Computed values

| Compound | Space group | Functional | Volume per atom [Å³ per atom] |
|---|---|---|---|
| Ga$_4$Ni$_8$Ti$_2$ScZr | I4/mmm, no. 139 | PET-OMat-S (machine-learned potential) | 13.4 |